DFT results

Mo(110) slab with a p(2×1) array of O adatoms in threefold-coordinated hollows (½ monolayer), surface Mo atom (bonded to H, O and 10 Mo; 1.1 Å below the adsorbate-free surface's top heavy atom) beside the adsorbed product of the step H2O → OH* + H* (H2O dissociates at a bond to H), coverage = 0.89/nm2 / PBEsol ΔSCF on r²SCAN+rVV10 geometries (remark: the product may have lower forms) / Mo 3d5/2 core-electron binding energy (CEBE) from E<sub>F</sub> on a scale anchored to one measured line: 228.06 eV / Mo 3d5/2 BE shift from the substrate signal: 0.17 eV